| crystal | space group | theory | result |
|---|---|---|---|
| ordered Ta0.25Nb0.75Ir | Pmma | DFT (r2SCAN) | mean Bader charge (Ta) 1.31 e; mean Bader charge (Nb) 1.25 e; mean Bader charge (Ir) -1.26 e |
| MnNi9Si2 | P4/mmm | DFT (r2SCAN) | elastic constant (C11) 309 GPa; elastic constant (C12) 165 GPa; elastic constant (C13) 179 GPa; elastic constant (C33) 296 GPa; elastic constant (C44) 146 GPa; elastic constant (C66) 141 GPa |
| YCoW2O8 | P2 | r2SCAN+U shifted to the HSE06 gap | refractive index at long wavelengths 2.32; electronic permittivity 5.40; refractive index at 589 nm 2.27; birefringence at long wavelengths 0.114; birefringence at 589 nm 0.402; onset of direct absorption at 1 per μm 1.49 eV |
| Dy2Cu12Ga5 | R-3m | DFT (r2SCAN) | nearest neighbours (Ga–Ga) 2.44 Å; nearest neighbours (Cu–Cu) 2.47 Å; nearest neighbours (Cu–Ga) 2.48 Å; nearest neighbours (Dy–Cu) 3.02 Å |
| Rb2NaIn3Br6 | C2/m | r2SCAN+rVV10 | electron density of states mass 0.47 m_e; effective density of conduction states at 300 K 8e+18 per cm³; distance to the next conduction band 0.89 eV; hole mass 3.3 m_e; hole density of states mass 5.4 m_e; effective density of valence states at 300 K 3.2e+20 per cm³ |
| Mg2CuSn | P2_1/m | DFT (r2SCAN) | electrons per atom (filled shells, Cu 3d) 9.8; band centre from the Fermi level (filled shells, Cu 3d) -3.37 eV; electrons per atom (filled shells, Sn 5s) 1.7; band centre from the Fermi level (filled shells, Sn 5s) -7.69 eV; electrons per atom (filled shells, Sn 5p) 4.0; band centre from the Fermi level (filled shells, Sn 5p) -2.94 eV |
| beta-Ga2Se3 | Cc | DFT (r2SCAN) | mean Bader basin volume (Ga) 14.8 Å³; mean Bader basin volume (Se) 32.2 Å³ |
| Pd8Pt2Zn | C2/m | DFT (r2SCAN) | resistivity times mean free path along worst axis 11.2 ×10⁻¹⁶ Ω m²; spin polarisation of current 11 % |
| Mg8Cu2Au | C2/m | DFT (r2SCAN) | calculated band gap 0.00 eV |
| Sr2Zn7 | R-3m | DFT (r2SCAN) | permittivity at 633 nm (ε1) -13; permittivity at 633 nm (ε2) 15 |
| GdCo2SiC | Cmcm | DFT (r2SCAN) | mean Bader charge (Gd) 1.67 e; mean Bader charge (Co) -0.18 e; mean Bader charge (Si) -0.11 e; mean Bader charge (C) -1.20 e |
| Ba2SrCaSb2O | Immm | r2SCAN+rVV10 | quadrupole coupling size (O) 1.55 MHz; highest NQR line (O) 0.459 MHz |
| BaTi6O12 | P-1 | r2SCAN+U | elastic constant (C44) 52.7 GPa; elastic constant (C55) 28.8 GPa; elastic constant (C66) 74.7 GPa; elastic constant (C14) 13.6 GPa; elastic constant (C15) -23.9 GPa; elastic constant (C16) 8.5 GPa |
| Ca3Cu2O4Br2 | I4/mmm | r2SCAN+rVV10 | electron mass (in the ab plane) 0.73 m_e |
| Ca3CoRhO6 | P-1 | r2SCAN+U | hole mass (at 13° from c) 5.1 m_e; hole mass (at 21° from the normal to the ac plane) 7.8 m_e; hole mass (at 17° from a) 11 m_e |
| Na2RuO3 | C2/m | DFT (r2SCAN) | distance to the next valence band of its spin 0.12 eV |
| BaAg2SiTeSe3 | Cm | r2SCAN+rVV10 shifted to the HSE06 gap | refractive index at 589 nm (at 6° from a) 2.72; refractive index at 589 nm (along b) 2.96; refractive index at 589 nm (nearly perpendicular to the ab plane) 3.04 |
| FeRu3Al4 | I4/mmm | DFT (r2SCAN) | electrons per atom (filled shells, Fe 3d) 6.7; band centre from the Fermi level (filled shells, Fe 3d) -2.76 eV; electrons per atom (filled shells, Ru 4d) 7.7; band centre from the Fermi level (filled shells, Ru 4d) -2.32 eV; electrons per atom (filled shells, Al 3p) 2.1; band centre from the Fermi level (filled shells, Al 3p) -3.94 eV |
| Rb6AuH2Cl3 | C2/m | r2SCAN+rVV10 | mean Bader charge (Rb) 0.82 e; mean Bader charge (Au) -0.78 e; mean Bader charge (H) -0.78 e; mean Bader charge (Cl) -0.85 e |
| Ni4RhCu3 | P2/c | DFT (r2SCAN) | nearest neighbours (Ni–Cu) 2.46 Å; nearest neighbours (Ni–Ni) 2.48 Å; nearest neighbours (Ni–Rh) 2.51 Å |
| BaEuAg2 | Pmn2_1 | DFT (r2SCAN) | mean Bader basin volume (Ba) 32.5 Å³; mean Bader basin volume (Eu) 26.1 Å³; mean Bader basin volume (Ag) 35.5 Å³ |
| SrSnS2 | P2_1/c | r2SCAN+rVV10 | nearest neighbours (Sn–S) 2.57 Å; nearest neighbours (Sr–S) 3.00 Å |
| Ba3Ge2Si2 | C2/m | DFT (r2SCAN) | interband ε2 (0.5 eV) 40; interband ε2 (0.75 eV) 24; interband ε2 (1 eV) 17; interband ε2 (1.25 eV) 13; interband ε2 (1.5 eV) 9.6; interband ε2 (2 eV) 10 |
| KLuMgTe3 | Cmcm | r2SCAN+rVV10 | band centre from the valence band top (filled shells, Te 5s) -10.27 eV; electrons per atom (filled shells, Te 5p) 4.9; band centre from the valence band top (filled shells, Te 5p) -1.80 eV |